Calculated properties

An O atom (neighbours Ga at 1.87 Å (which has 4 O), Ga at 1.88 Å (5 O), Zn at 1.96 Å (3 O)) in amorphous Ga-Zn-O with Ga:Zn = 2:1 (undefected host, quenched structure no. 4) was studied in LAK ΔSCF on r²SCAN geometries (remark: not checked against measurements; a learned potential made the glass), where its O 1s core-level binding energy shift relative to the O average in the defect-free film equals 0.25 eV.